DFT results

We ran DFT-r2SCAN on V5Mn4P4 (I4/m) and found that its largest spin moment within a sphere is 2.27 μB and its best other order less best altermagnet is -86 meV per magnetic atom.

We ran r²SCAN+rVV10 shifted to the HSE06 gap on C4H14F6N2O6P2U2 (P21/c) and found that its refractive index at long wavelengths is 1.62, its electronic permittivity is 2.61, its refractive index at 589 nm is 1.63, its birefringence at long wavelengths is 0.038, its birefringence at 589 nm is 0.040 and its Abbe number is 60.